Simulation summary

formula; symmetry; method; result
C₇H₁₁N₃O₅; P2₁, No. 4; r²SCAN + spin-orbit coupling; "valence-band spin-splitting energy 0.00 meV; conduction-band spin splitting Δc 0.00 meV"
Cs₂SrZn₂S₄; C2/m, No. 12; r²SCAN + spin-orbit coupling; "valence-band spin-splitting energy 0.00 meV; α (VB spin splitting) 0.00 eV Å; conduction-band spin splitting Δc 0.00 meV; linear spin-splitting coefficient of the conduction band 0.00 eV Å"
Ca3CrN4; Pbca; r²SCAN + spin-orbit coupling; "valence-band spin-splitting energy 0.00 meV; α (VB spin splitting) 0.00 eV Å; conduction-band spin splitting Δc 0.00 meV; linear spin-splitting coefficient of the conduction band 0.00 eV Å"
C₁₈H₃₆La₂O₁₈S₆; P-1, No. 2; r²SCAN + spin-orbit coupling; "valence-band spin-splitting energy 0.00 meV; α (VB spin splitting) 0.00 eV Å; conduction-band spin splitting Δc 0.00 meV; linear spin-splitting coefficient of the conduction band 0.00 eV Å"
BiScIn₂O₆; R3, No. 146; r²SCAN + spin-orbit coupling; "valence-band spin-splitting energy 4 meV; conduction-band spin splitting Δc 130 meV; linear spin-splitting coefficient of the conduction band 0.63 eV Å"
Rb2CaCeO4; P2/m; r²SCAN + spin-orbit coupling; "valence-band spin-splitting energy 0.00 meV; α (VB spin splitting) 0.00 eV Å; conduction-band spin splitting Δc 0.00 meV; linear spin-splitting coefficient of the conduction band 0.00 eV Å"
C14H11BrClNO; P-1; r²SCAN + spin-orbit coupling; "valence-band spin-splitting energy 0.00 meV; α (VB spin splitting) 0.00 eV Å; conduction-band spin splitting Δc 0.00 meV; linear spin-splitting coefficient of the conduction band 0.00 eV Å"
CsKPb₂As₂; P3m1, No. 156; r²SCAN + spin-orbit coupling; "valence-band spin-splitting energy 140 meV; conduction-band spin splitting Δc 310 meV; linear spin-splitting coefficient of the conduction band 2.3 eV Å"